Formula & System & Method & Remark & Reaction energy relative to isolated adsorbed species, without coadsorbate interactions [eV] \\
\hline
CHCF$_2$(a) → CCF$_2$(a) + H(a) on the Ir(100) facet & - & optB88-vdW//rev-vdW-DF2 & not checked against measurements & -0.17 \\
reaction CuCl* → Cu* + Cl* on Al-terminated θ-CuAl2(001) precovered with 19.2 H per nm² & slab cell with a surface area of 1.46 nm² & r2SCAN+rVV10//rev-vdW-DF2 & this method puts whole depositions too far uphill; the surface itself rearranges & -0.29 \\